First-principles data

According to HSE06, the point defect Cd<sub>Fe</sub> in CaFeSbO<sub>5</sub> (space group No. 15) (site fraction 1/4) has a substitution energy of 4.33 eV.
At the LDA level, a sheet of Li2HOCl (space group P4mm) (5 layers) shows a cleavage energy of 2.13 J/m².
According to r²SCAN, the Ba<sub>2</sub>InO<sub>3</sub>Cl (100) surface (space group No. 129) (slab thickness = 6.3 Å) has a theoretical band gap of 1.97 eV.
According to HSE06, the YTaN<sub>2</sub>O (110) surface (space group No. 26) (slab thickness = 6.3 Å) has an electron affinity of 3.49 eV.
According to r²SCAN, GdRuO<sub>4</sub> (space group No. 14) (remark: not the ground state) has a density of states within about 0.4 eV of the Fermi level of 0.243 states/eV per atom, a spin polarisation near the Fermi level of 52.87 % and a largest spin moment on one atom of 6.770 μB.
At the GGA-PBEsol level, ZnCd<sub>3</sub>Te<sub>4</sub> (space group No. 1) shows a volume of 38.4 Å³ per atom.
According to r²SCAN, Sc<sub>3</sub>AsS<sub>2</sub> (space group No. 12) has a density of states within about 0.4 eV of the Fermi level of 0.442 states/eV per atom, a shear modulus (Hill average) of 62.27 GPa, a Young's modulus (Hill average) of 154.5 GPa, a Poisson's ratio (Hill average) of 0.240, a longitudinal speed of sound in a polycrystal of 6.695 km/s and a transverse speed of sound in a polycrystal of 3.914 km/s.
According to optB86b-vdW, the point defect In<sub>Si</sub> in Hf<sub>2</sub>ZrSiC<sub>4</sub> (space group No. 156) (site fraction 1/4) (remark: doubtful: it includes the strain energy of another functional's geometry) has a substitution energy of 1.57 eV.
At the r²SCAN level, the point defect La<sub>Ba</sub> (site 1 of 2) in Ba<sub>3</sub>TiSn<sub>2</sub>O<sub>9</sub> (space group No. 164) (site fraction 1/6) shows a theoretical widest gap near the Fermi level of 3.264 eV and a theoretical gap between filled and empty levels of 0.000 eV.
At the mBEEF level, tetragonal Pt<sub>2</sub>Si (remark: doubtful) shows a density of states within about 0.4 eV of the Fermi level of 0.257 states/eV per atom.
At the GGA-PBEsol level, the inverse Heusler Mn<sub>2</sub>FeAl (110) surface (space group No. 216) (slab thickness = 4.0 Å) (remark: doubtful) shows a theoretical band gap of 0.00 eV.
According to PBEsol+DMFT, TaNbFe<sub>2</sub>B<sub>2</sub> (space group No. 38) has a largest lasting moment of a d shell in the paramagnet of 1.797 μB and a largest instantaneous moment of a d shell of 2.329 μB.
According to SevenNet-l3i5 (machine-learned potential), Hf<sub>3</sub>VN<sub>4</sub> (space group No. 221) (remark: not the ground state) has a shear modulus (Hill average) of 105.1 GPa, a Young's modulus (Hill average) of 280.8 GPa, a highest zone-centre vibration of the computed cell of 436.4 cm⁻¹, an energy of mixing from HfN and VN in the Fm-3m structure of 4.298 meV/atom, a Poisson's ratio (Hill average) of 0.336 and a longitudinal speed of sound in a polycrystal of 5.994 km/s.
According to MS-B86bl, the point defect Hf<sub>Ta</sub> in TaW<sub>6</sub>Mo (space group No. 123) (site fraction 1/4) has a density of states within about 0.4 eV of the Fermi level of 0.410 states/eV per atom.
According to PET-OMat-S (machine-learned potential), TiAuZn<sub>2</sub> (space group No. 216) has an energy of formation of -0.27 eV per atom.
At the GGA-PBEsol level, Ba<sub>2</sub>Ag<sub>2</sub>Cu<sub>2</sub>Se<sub>3</sub>S (space group No. 8) shows a hole mass (harmonic mean over directions) of 0.506 m_e and a highest zone-centre vibration of the computed cell of 361.8 cm⁻¹.
At the r²SCAN+rVV10 level, Ag substituting for Pb in pyrite-type PbO2 (space group Pa-3) (1 in 8) shows a substitution energy of 4.44 eV.
At the HSE06 level, Mg<sub>2</sub>HfTiN<sub>4</sub> (space group No. 10) shows a theoretical band gap of 1.58 eV.
According to PET-MAD-S 1.6 (machine-learned potential), Zr<sub>2</sub>Ge (space group No. 140) has an energy of formation of -0.80 eV per atom.
At the PBEsol+DMFT level, the Sc<sub>3</sub>Rh<sub>2</sub>In<sub>3</sub> (10-10) surface (space group No. 189) (slab thickness = 6.4 Å) shows a largest lasting moment of a d shell in the paramagnet of 0.000 μB, a largest instantaneous moment of a d shell of 1.171 μB and a mass enhancement of the quasiparticles of 1.020.
According to MACE-MPA-0 (machine-learned potential), the RhCu<sub>4</sub>Al<sub>5</sub> (110) surface (space group No. 83) (slab thickness = 13.9 Å) has a surface energy of 1.39 J/m².
At the TM level, the HgIn<sub>4</sub>As<sub>4</sub>Se (11-20) surface (space group No. 160) (slab thickness = 8.6 Å) shows an ionization potential of 5.12 eV.
At the vdW-DF3-opt1 level, a neutral Ge-on-Nb antisite in NbGe2 (space group P6422) (27-atom cell, Ge-rich) (remark: doubtful: it includes the strain energy of another functional's geometry) shows a defect formation energy of 2.26 eV.
At the HISS level, the TiPd (110) surface (space group No. 123) (slab thickness = 21.7 Å) shows a theoretical band gap of 0.00 eV.
According to HSE06, the Au<sub>5</sub>AgZn<sub>4</sub> (110) surface (space group No. 123) (slab thickness = 4.3 Å) (remark: doubtful) has a work function of 4.40 eV.
At the MS-B86bl level, Rh<sub>2</sub>PtIn (space group No. 139) shows a theoretical band gap of 0.00 eV.
At the HSE06 level, the neutral point defect v<sub>O</sub> (site 2 of 4) in YScGe<sub>2</sub>O<sub>7</sub> (space group No. 5) (33-atom supercell, elemental reference states) shows a defect formation energy of 4.19 eV.
According to N12, the antipolar orthorhombic HfO<sub>2</sub> (010) surface (slab thickness = 10.0 Å) (remark: doubtful: it includes the strain energy of another functional's geometry) has a surface energy of 1.79 J/m².
According to r²SCAN+D3(BJ)+SOC, the Sc<sub>5</sub>SnBi<sub>4</sub> (100) surface (space group No. 87) (slab thickness = 9.4 Å) has a work function of 4.27 eV.
At the PBEsol+DMFT level, CuPdAu<sub>10</sub> (space group No. 12) shows a largest lasting moment of a d shell in the paramagnet of 0.014 μB, a largest instantaneous moment of a d shell of 0.614 μB and a mass enhancement of the quasiparticles of 1.005.
According to HSE06, the point defect Ba<sub>La</sub> in La<sub>2</sub>ScIr<sub>4</sub>Ga<sub>3</sub> (space group No. 21) (site fraction 1/6) has a density of states within about 0.4 eV of the Fermi level of 0.409 states/eV per atom.
At the r²SCAN+SOC level, the point defect Pd<sub>Pt</sub> (site 1 of 3) in Ta<sub>4</sub>Pt<sub>5</sub>Zn (space group No. 123) (20% Pd-doped) shows a density of states within about 0.4 eV of the Fermi level of 0.505 states/eV per atom.